Calculated properties

IrSnSrO6 (#163) by r2SCAN meta-GGA -> maximum phonon frequency 704 cm⁻¹, ⟨ωph⟩ 354 cm⁻¹, TD derived from the average phonon frequency 679 K, largest phonon band gap 93 cm⁻¹, energy of zero-point lattice vibrations 65.8 meV per atom, constant-volume specific heat capacity at 298 K 0.346 J g⁻¹ K⁻¹
TaAgO3 (#167), holes in the valence band by r²SCAN + spin-orbit coupling -> S (600 K, doping 1e+18 cm⁻³) 842 μV/K, S (600 K, doping 1e+19 cm⁻³) 644 μV/K, S (600 K, doping 1e+20 cm⁻³) 446 μV/K, S (600 K, doping 1e+21 cm⁻³) 249 μV/K
ordered Hg0.5Cd0.5S (#33), holes in the valence band by r²SCAN + spin-orbit coupling (remark: The undoped crystal's own electrons and holes change the coefficient by 10 μV/K or more up to 10¹⁹ per cm³ at 900 K, and the second set's often at heavier doping and lower temperature too. Those values hang on the gap, and on giving electrons and holes the same relaxation time. r2SCAN usually makes a gap too narrow. HSE06 gives these bands a gap of 1.33 eV) -> maximum PF/τ at 300 K 9.7 ×10¹⁰ W/(m K² s), maximum PF/τ at 600 K 29 ×10¹⁰ W/(m K² s), maximum PF/τ at 900 K 46 ×10¹⁰ W/(m K² s)
BeZn3S4 (#215) by r2SCAN meta-GGA (remark: signs depend on the cell's orientation) -> e14 coefficient 0.06 C/m²